{"compound": "Si vacancy decorated with 3 H near the a-SiO2/a-InGaZnO4 heterointerface", "system": "in the amorphous SiO2, 1.8 Å away from interface 1", "method": "DFT-HSE06", "remark": "one site in one model", "integrated spin density in charge state -1 [μ_B]": 0.00}
{"compound": "interstitial O near the interface of Al2O3 on cation-terminated In0.5Ga0.5As(001)", "system": "3.0 Å into the In0.5Ga0.5As from interface 2, the lower cation-terminated (001) face of In0.5Ga0.5As against Al2O3, bonded to 1 As + 1 Ga at charge 0, bonded to 2 Al + 1 Ga at charge -2", "method": "DFT-HSE06", "remark": "one site in one model", "integrated spin density in charge state 0 [μ_B]": 0.00, "shortest bond length of the O atom, to As, charge state 0 [Å]": 1.756, "intrinsic atomic orbital charge, O atom, q = 0 [e]": -0.82}
{"compound": "regular C-C bond with added N in interface model 4 of SiO2 on the polar faces of 4H-SiC", "system": "1.1 Å from the SiO2/4H-SiC(0001) Si-face interface (interface 1), on the 4H-SiC side", "method": "DFT-HSE06", "remark": "one site in one model; the defect moves or rebonds away from this site", "integrated spin density in charge state +3 [μ_B]": 0.00, "shortest bond length of the N atom, to C, charge state +3 [Å]": 1.332, "intrinsic atomic orbital charge, N atom, q = +3 [e]": -0.60}
{"compound": "oxygen vacancy with incorporated nitrogen near the interface between amorphous HfO2 and the amorphous In3GaZn2O8 beneath it", "system": "in the amorphous In3GaZn2O8, 6.4 Å away from interface 1", "method": "DFT-HSE06", "remark": "one site in one model; the defect moves or rebonds away from this site; its depth differs with its charge", "integrated spin density in charge state +5 [μ_B]": 0.00, "shortest bond length of the N atom, to O, charge state +5 [Å]": 1.210, "intrinsic atomic orbital charge, N atom, q = +5 [e]": 0.30}
{"compound": "near-interface V_O–N defect in an a-HfO2/ML WS2 stack", "system": "in the amorphous HfO2, 1.1 Å away from interface 1", "method": "HSE06+D3(BJ)", "remark": "one site in one model; the defect moves or rebonds away from this site", "integrated spin density in charge state +3 [μ_B]": 0.00, "shortest bond length of the N atom, to O, charge state +3 [Å]": 1.430, "intrinsic atomic orbital charge, N atom, q = +3 [e]": -0.14}
{"compound": "Al vacancy near the interface of SiO2 deposited on the polar faces of Al0.25Ga0.75N", "system": "interface 1 (SiO2 against metal-polar (0001) Al0.25Ga0.75N), 5.9 Å into Al0.25Ga0.75N, bonded to 4 N", "method": "DFT-HSE06", "remark": "one site in one model; a broken-symmetry spin state", "integrated spin density in charge state +1 [μ_B]": 0.00, "shortest N-N distance across the vacancy in charge state +1 [Å]": 3.51, "largest Hirshfeld atomic magnetic moment, on N, in charge state +1 [μ_B]": 0.76}
{"compound": "H interstitial near Si3N4 on both polar faces of GaN", "system": "a-Si3N4/GaN(0001) (Ga face) interface 1, 2.7 Å into the a-Si3N4, 1 N bonded at q = +2, 1 Si bonded at q = -1", "method": "DFT-HSE06", "remark": "one site in one model; its depth differs with its charge", "integrated spin density in charge state -1 [μ_B]": 0.00, "shortest bond length of the H atom, to Si, charge state -1 [Å]": 1.424, "intrinsic atomic orbital charge, H atom, q = -1 [e]": -0.08}
{"compound": "V_Al near the interface of coherently strained Al0.25Ga0.75N on GaN(0001)", "system": "6.1 Å deep in Al0.25Ga0.75N, from interface 2 (N-polar (000-1) GaN against Al0.25Ga0.75N), 4-fold N coordinated", "method": "DFT-HSE06", "remark": "one site in one model; a broken-symmetry spin state", "integrated spin density in charge state +1 [μ_B]": 0.00, "shortest N-N distance across the vacancy in charge state +1 [Å]": 3.54, "largest Hirshfeld atomic magnetic moment, on N, in charge state +1 [μ_B]": -0.76}
{"compound": "W vacancy (V_W) close to the interface between amorphous HfO2 and the underlying monolayer WSe2", "system": "3.2 Å deep in single-layer WSe2 (interface 1), Se-coordinated site, CN = 6", "method": "HSE06+D3(BJ)", "remark": "one site in one model; the defect moves or rebonds away from this site", "integrated spin density in charge state +2 [μ_B]": 0.00, "shortest Se-Se distance across the vacancy in charge state +2 [Å]": 3.02}
{"compound": "atomic nitrogen (one atom) on freestanding 1L 1H-WS2 with one vacancy in the top S sublayer", "system": "at the penetration transition state", "method": "RPBE-D3(0) on r²SCAN+rVV10 geometries", "remark": "a lower path may be missing", "net magnetic moment [μ_B]": 1}
{"compound": "regular O atom (as a self-trapping site) near the interface of amorphous HfO2 on amorphous InGaZn4O7", "system": "interface 2, depth 2.3 Å into a-InGaZn4O7, CN(Ga) = 1, CN(In) = 1, CN(Zn) = 1", "method": "DFT-HSE06", "remark": "one site in one model", "integrated spin density in charge state 0 [μ_B]": 0.00}
{"compound": "interface-adjacent O vacancy for o-Hf0.5Zr0.5O2(100) on a-Al2O3", "system": "interface 2, 2.1 Å deep in orthorhombic Hf0.5Zr0.5O2, 1 bonds to Hf and 2 to Zr", "method": "DFT-HSE06", "remark": "one site in one model", "integrated spin density in charge state +1 [μ_B]": 1, "shortest Zr-Zr distance across the vacancy in charge state +1 [Å]": 3.58, "largest Hirshfeld atomic magnetic moment, on Zr, in charge state +1 [μ_B]": 0.43}